Computed values

According to LAK on r2SCAN geometries, an In atom (bonded to 5 O; 3.41 Å from the defect) at an O vacancy (charge +2; the missing O was bonded to 2 In and 1 Ga; nearest metals Ga at 1.7 Å, In at 2.5 Å, In at 2.7 Å, Zn at 3.1 Å and In at 3.4 Å) in amorphous InGaZnO4 of low density (4.75 g/cm³) (remark: such values missed their lab check, which had only other elements; a learned potential made the glass) has a ¹¹⁵In NQCC (C_Q) of -173 MHz.